First-principles data

Calculations on zinc fluoride (100) deposited on calcium scandate (001) with r²SCAN+rVV10 yield a work of separation W_sep of 1.98 J m-2, a shortest nearest-neighbour distance across the interface of 2.04 Å and a dipole potential step across the interface of 1.57 eV.
With r2SCAN, we obtain for CaY3Si8 [P-4m2] a mean atomic volume of 20 Å³/atom.
Calculations on ClF2In3 [P4/nmm] with HSE06 yield an assured DOS mass md* for holes from HSE06 of 3.55 m_0.
With r²SCAN+rVV10 with HSE06 band edges, we obtain for a pentatitanium trisilicide (0001)/hexagonal silicon nitride (0001) Schottky contact (remark: this method failed a lab check: a barrier's change between two metals on one substrate) a ΦBn of 3.54 eV and a ΦBp of 2.25 eV.